formula, symmetry, case, experiment, method, remark, result
tetragonal ZrOS, P4/nmm, "neutral S vacancy, 24-atom cell", -, PBE, -, average outward displacement of the defect's nearest neighbors -0.033 Å; maximum change in position of a host atom 0.087 Å
Nb₂AsN, "Pc, #7", -, -, r2SCAN, -, D_calc 7.409 g cm⁻³; mean nearest-neighbour distance 2.219 Å; lattice constant a 4.426 Å; b-axis length 5.050 Å; lattice parameter c 5.892 Å; angle between the a and c axes of the conventional cell 110.7 °
CaPbTi2O6, Pmm2, -, -, LDA+U, doubtful, CBM effective mass 0.93 m₀
Cu, Fm-3m, -, plasma energy 9.3 eV (optical constants), WC, -, density of states N(E) averaged over approximately EF ± 0.4 eV 0.315 states/eV per atom; isotropically averaged Drude plasma energy 9.034 eV; ρ0λ averaged over transport directions 6.789 10⁻¹⁶ Ω m²